At the PBEsol on HSE06 geometries level, Ir replacing Sn (Ir<sub>Sn</sub>) in rutile tin dioxide (charge +1, spin 1, about D2h symmetry, nucleus: Sn with 6 O at 2.06 to 2.07 Å, 4.77 Å from the atom with the most spin, mean of 4 alike) (remark: the isotropic part lacks core polarization) shows an a<sub>iso</sub>(¹¹⁹Sn) of 3.06 MHz and an anisotropic ¹¹⁹Sn hyperfine coupling constant b (A∥ = a + 2b) of -0.21 MHz.